We ran PBEsol on adsorbed atomic F on the (0001) surface of Ru in P63/mmc (unreconstructed, with the A step (close-packed, with a square microfacet), on the vicinal (01-19) surface with terraces 10.5 Å wide on average, between A and B steps in turn, one F per 8.1 Å of step) (remark: not checked against measurements) and found that its binding energy to the step (from its best terrace site to its best step site, positive if it gathers at steps) is 0.54 eV, its change in the step energy per length (on moving the F from the terrace to the step) is -67 meV/Å, its log10 of the ratio of its best step site's occupancy to its best terrace site's (dilute Boltzmann estimate at 25 °C) is 9.2, its log10 of the ratio of its best step site's occupancy to its best terrace site's (dilute Boltzmann estimate at 200 °C) is 5.8 and its log10 of the ratio of its best step site's occupancy to its best terrace site's (dilute Boltzmann estimate at 400 °C) is 4.1.
We ran HSE06-D3(BJ)//r²SCAN+rVV10 on the reaction Cl* + H* → HCl(g) (recombinative desorption) at the two atoms of one dimer (Ge-Cl and Ge-H) on (001)-(2×1) surface of Si0.5Ge0.5 strained to silicon (−2.0%), hydrogen-terminated away from the reaction site (2.36 nm² surface cell) (remark: not checked against measurements; one random arrangement of the alloy) and found that its reaction energy (to the separated products) is 2.08 eV, its reaction energy (to the adsorbed products, before desorption) is 1.77 eV and its desorption energy of the gaseous product is 0.31 eV.
When the elementary step SiH3Br* + * → SiH2Br* + H* on Mo(111) is calculated with harmonic transition-state theory on r²SCAN+rVV10//rev-vdW-DF2 (remark: the same calculation in rev-vdW-DF2 missed its lab check on barriers; it probably has a faster way to split), the log10 of the forward rate constant in s⁻¹ (200 °C) is 12.7, the log10 of the forward rate constant in s⁻¹ (300 °C) is 12.8, the log10 of the forward rate constant in s⁻¹ (400 °C) is 12.8, the log10 of the backward rate constant in s⁻¹ (300 °C, per site at unit coverages) is 6.0 and the log10 of the reaction probability per collision from the gas (300 °C) is 0.0.
When surface decomposition of CH2OH* to CHOH* + H* on the Si termination of TaSi2(10-12) is calculated with RPBE//rev-vdW-DF2, the activation barrier from the adsorbed reactant is 1.09 eV.
When N in place of O at the head-to-tail 90° domain wall on (011) in polar orthorhombic (Pca21) HfO2 (a twin that exchanges b and c, by the operation (a,c,b), charge -1, defect at (0.25, 0.75, 0.75) of the non-polar parent's cell, 3-fold O site, one defect per 74 Å² of wall) is calculated with r²SCAN+rVV10, the shortest bond of N (at its best place at the wall) is 2.03 Å, the Bader charge of N (at its best place at the wall) is -1.75 e, the shortest bond of N (in its preferred domain) is 2.00 Å and the Bader charge of N (in its preferred domain) is -1.70 e.
We ran rev-vdW-DF2//r²SCAN+rVV10 on the reaction Ru(EtCp)* + H2 → RuH(EtCp)* + H* (with that H on an atom that held the fragment) on a-Al2O3 with chemisorbed Ru(EtCp) (OH: 7.2 nm⁻², bound through O, formed from Ru(EtCp)2 + O-H* with EtCpH released) (1.11 nm² supercell) (remark: not checked against measurements; one patch of a glass that a learned potential made; the slab has a lower form) and found that its transition-state energy (relative to the separated reactants) is 0.61 eV and its reaction energy (from the separated reactants to the adsorbed products) is 0.19 eV.
We ran rev-vdW-DF2 on r²SCAN+rVV10 geometries on the reaction Si-O + H2O → Si-OH + H-O of one molecule with one Si-O bond in glassy Zn2SiO4 (at one 1.6 Å bond chosen for a low-energy saddle point, where the Si under attack has 4 O neighbours and the leaving O has 1 Si and 1 Zn, its other bond lying at 109° to this one) (remark: barely checked against measurements; a learned potential made the glass; other bonds change too; probably about 0.2 eV too low, to judge by coupled cluster on molecules; the search is unsure in glasses with a metal; the highest of 2 saddles; includes the molecule's move from another atom, where it may react more easily) and found that its activation barrier (from the molecule's lowest state beside the bond) is 0.73 eV.
We ran ωB97X-D3(BJ) on gaseous PbF (name: lead monofluoride) and found that its zero-point energy is 0.033 eV and its harmonic wavenumber is 525 cm-1.
When two layers of pseudomorphic Co on Cu(100) is calculated with PBEsol (remark: the added element's arrangement is assumed), the work function is 4.62 eV.
We ran scalar-relativistic PBE0 on an isolated pair of neutral N and Sc atoms (lowest electronic state found, spin-unrestricted) (remark: the basis may hold a barely bound electron too tightly; unlike r2SCAN's) and found that its net number of unpaired spins (0.5 Å apart) is 2.
We ran B2GP-PLYP-D3(BJ)//ωB97X-D3(BJ) on the electron-attachment-induced fragmentation of vapor-phase VO2 into VO⁻ and neutral O (remark: not checked against measurements; spin-contaminated) and found that its thermochemical threshold energy at 0 K is 4.79 eV.
We ran optB88-vdW//rev-vdW-DF2 on the reaction C2H6* → 2 CH3* on Si-terminated tetragonal MoSi2(112) (remark: not checked against measurements) and found that its reaction energy (each species adsorbed separately) is -1.24 eV.
We ran PBEsol on the bcc Mo(110) / Zr-terminated P6/mmm Zr4Al3(10-10) junction (bottom-up, matched 12:3 in-plane cells, ≤ 2.9% lattice strain, aligned close-packed directions) (remark: the same calculation in r2SCAN missed its lab check; an idealized interface) and found that its work of adhesion (between the lower Mo and the upper Zr4Al3) is 3.98 J/m².
We ran HSE06 on r²SCAN geometries on β-Ga2O3 (C2/m) with Si on 8.33% of the Ga sites (3.2×10²¹ cm⁻³) (periodic array of neutral dopants, site beside 4 O, at the undoped r2SCAN lattice, no spin-orbit coupling) (remark: not checked against measurements) and found that its number of free electrons per dopant is 1 and its computed band gap of the undoped host is 4.151 eV.
When the first transition state in the aqueous cleavage of the Si-N bond of Si(OSiH3)3-NHSiH3 (a cluster model of silicon oxynitride) by acid hydrolysis with H3O⁺ (3 further explicit waters, etchant at 1 mol/L, associative path; at this point: Si-O forms) is calculated with B3LYP-D4/C-PCM, the Si-N distance (bond to the leaving group) is 1.860 Å, the magnitude of the imaginary frequency is 115 cm-1, the Si-O distance (forming bond) is 2.381 Å and the angle between the forming bond and the bond to the leaving group is 176 degrees.
When H(i)–N(O) in baddeleyite (ZrO2) (charge -1, spin 1/2, on the O site with 3 Zr at a mean 2.09 Å, about C1 symmetry, nucleus: Zr with 7 O at 2.03 to 2.28 Å, 3.35 Å from the atom with the most spin) is calculated with r²SCAN on HSE06 geometries (remark: hardly checked against measurements for such a metal; this charge is never the stable one; much of the isotropic part may be the PAW potential's error; the isotropic part is numerically unsure by about 3 MHz; the orbital term is left out, and may be large; the isotropic part lacks core polarization; in a test radical the isotropic part was over 25% off the all-electron value), the isotropic ⁹¹Zr hyperfine coupling a is 10.4 MHz.
When gaseous RuF3Cl (name: chlorotrifluororuthenium) is calculated with CCSD(T)//ωB97X-D3(BJ) (remark: not checked against measurements; a ground state's spin is unsure), the adiabatic ionization energy is 10.91 eV, the vertical electron affinity is 4.10 eV and the adiabatic electron affinity is 4.58 eV.
When an isolated pair of neutral Sc and Lu atoms (lowest electronic state found, head-on collision, by centre-of-mass energy) is calculated with scalar-relativistic r²SCAN (remark: not checked against measurements), the distance of closest approach (at 1 eV) is 1.989 Å, the distance of closest approach (at 3 eV) is 1.824 Å, the distance of closest approach (at 10 eV) is 1.584 Å, the distance of closest approach (at 30 eV) is 1.335 Å, the distance of closest approach (at 100 eV) is 1.061 Å and the distance of closest approach (at 300 eV) is 0.832 Å.
We ran LDA on anatase TiO2 co-doped with 1 Ca substituting for Ti and 2 interstitial H per 8 formula units (energetically preferred among sampled configurations, mechanically free, P1 structure, axes a ≤ b of the anatase parent cell) (remark: not checked against measurements; includes local shifts around the defects) and found that its mean polar displacement of Ti along a is 0.003 Å, its mean polar displacement of Ti along b is 0.037 Å, its mean polar displacement of Ti along c is 0.050 Å and its ionic polarization from formal charges is 8.7 μC/cm².
When an O atom (neighbours In at 2.05 Å (which has 4 O), Zn at 2.10 Å (5 O), In at 2.24 Å (6 O), In at 2.29 Å (6 O)) in amorphous InGaZnO_x (In/Ga/Zn molar ratio 2/1/1) (pristine, quenched model 3, 1 eV broadening, energies calibrated against the measured ZnO peak) is calculated with r²SCAN with a full core hole (remark: such values missed their lab check; a learned potential made the glass), the onset of the O K-edge absorption (where the cross-section reaches 0.25 Mb) is 531.31 eV, the centroid of the O K-edge absorption (over 528 to 548 eV) is 538.17 eV, the peak energy of the O K-edge absorption (1st of 2 peaks) is 533.0 eV and the peak energy of the O K-edge absorption (2nd of 2 peaks) is 538.0 eV.
When cyclo[C(O)CCHCHCHCCH2CH2]* → CCHCHCHCCH2CH2CO* on Rh(211) is calculated with harmonic transition-state theory on optB88-vdW//rev-vdW-DF2 (remark: the same calculation in rev-vdW-DF2 missed its lab check on barriers), the log10 of the forward rate constant in s⁻¹ (200 °C) is 2.5, the log10 of the forward rate constant in s⁻¹ (300 °C) is 4.3, the log10 of the forward rate constant in s⁻¹ (400 °C) is 5.6 and the log10 of the backward rate constant in s⁻¹ (300 °C) is 0.0.
We ran LDA on polar orthorhombic (Pca21) ZrO2 with Ga on 12.5% of the cation sites and Ta on 12.5% of the cation sites (stress-free, one quasi-random Zr24Ga4Ta4O64 cell) (remark: not checked against measurements) and found that its Hill bulk modulus is 192 GPa and its Hill shear modulus is 93 GPa.
When a regular Hf-O bond near the interface of monoclinic HfO2(001) on amorphous SiO2 (0.3 Å into the monoclinic HfO2 from interface 1, total charge 0, reaction: Hf-O + H2O → Hf-OH + H-O) is calculated with RPBE (remark: one path at one site in one model; not checked against measurements), the forward barrier is 1.32 eV, the reverse barrier is 0.75 eV and the reaction energy (final less initial state) is 0.57 eV.
When the reaction O-H* + SnCl4 → O-SnCl3* + HCl (first ligand exchange) on hydroxylated β-Ga2O3(010), with 5.8 terminal OH and 5.8 bridging OH per nm² (1.37 nm² cell) is calculated with RPBE//r²SCAN+rVV10 (remark: r2SCAN+rVV10 missed its lab check on barriers; the saddle covers only part of the step), the activation barrier (from the adsorbed state) is 1.30 eV, the transition-state energy (relative to the separated reactants) is 1.11 eV, the reverse barrier (from the adsorbed products) is 0.17 eV and the overall barrier (largest rise from any state to a later one, desorption included) is 1.30 eV.
We ran r²SCAN on r²SCAN+rVV10 geometries on a C atom (in C9H24HfN3; bonded to 2 H, N and C; one of 3 alike) of the adsorbed product of the step O-H* + Hf(NEtMe)4 → O-Hf(NEtMe)3* + HNEtMe on non-crystalline SiO2 carrying 4.1 OH per nm² of surface (adsorbate coverage of 0.69 per nm²) (remark: one small patch, and a learned potential made the glass; the surface is metastable, as it has a lower form; the product may have lower forms) and found that its Bader charge of C (ground state) is 0.41 e, its Bader charge of C (with the core hole, counting its charge) is -0.74 e, its adsorbate's gain of Bader electrons with the core hole (which overstates the charge transfer) is 0.07 and its range of the initial-state C 1s shifts over the like atoms (highest less lowest) is 0.25 eV.
We ran r²SCAN on HSE06 geometries on the point defect La(Zr) in HfZrO4 in Pc, No. 7 (polar orthorhombic phase, Hf and Zr in alternate (001) planes, charge +1, spin 1, about C1 symmetry, nucleus: La with 8 O at 2.29 to 3.00 Å, part of the defect, 4.72 Å from the atom with the most spin) (remark: a lower, rearranged state exists; the defect's images may have set the spin's place) and found that its net spin on the atom (in its Voronoi cell) is 0.045 electrons.
We ran harmonic transition-state theory on RPBE//rev-vdW-DF2 on Ta(NH)F3* dissociation to TaNF3* + H* over ε-TaN(10-11) with N termination and found that its log10 of the forward rate constant in s⁻¹ (200 °C) is 1.7, its log10 of the forward rate constant in s⁻¹ (300 °C) is 3.7, its log10 of the forward rate constant in s⁻¹ (400 °C) is 5.1 and its log10 of the backward rate constant in s⁻¹ (300 °C, per site at unit coverages) is -1.1.
When Nb on Ti's site in α-Ti in P63/mmc is calculated with PBEsol (remark: this method missed its lab check), the relaxation volume is 1.3 Å³, the slope of the formation energy with tensile biaxial strain in the (001) plane is 7 meV/% and the slope of the formation energy with tensile strain under uniaxial stress along [100] is 2 meV/%.
We ran ωB97X-D3(BJ) on gaseous RhHCl⁻ (triplet, anion of: chlorohydridorhodium) and found that its Rh-H distance is 1.647 Å, its Rh-Cl distance is 2.443 Å and its Cl-Rh-H angle is 180 degrees.
When gaseous Ru(O2CH)3⁻ (anion of: tris(formato)ruthenium) is calculated with ωB97M-V//ωB97X-D3(BJ), the ground-state spin multiplicity is 1.
When Cl_O in amorphous In-Ga oxide (In:Ga = 1:1) (on a threefold-coordinated O site with Ga neighbors at 1.85, 1.88 and 2.04 Å in the pristine host) is calculated with HSE06 (remark: a learned potential made the glass; not checked against measurements; one site in one model), the reaction energy of filling the O vacancy (negative if favourable) (from ½Cl2, charge 0 when empty and +1 when filled, Fermi level at the conduction band minimum) is -1.81 eV and the reaction energy of filling the O vacancy (negative if favourable) (from ½Cl2, charge +2 when empty and +1 when filled, Fermi level at the conduction band minimum) is -1.57 eV.
We ran r²SCAN+rVV10 on a free-standing (001) film of 8 cation layers cut from polar orthorhombic (Pca21) HfO2 (polar axis c, with 2 H2O taken up on each face per 26 Å² cell, faces named by its polarization as cut) (remark: not checked against measurements; the film left that phase as it relaxed, and what it became depends on the search) and found that its mean bond length in cation layer 7 (counted from the polarization's positive face) is 2.110 Å and its mean bond length in cation layer 8 (counted from the polarization's positive face) is 2.117 Å.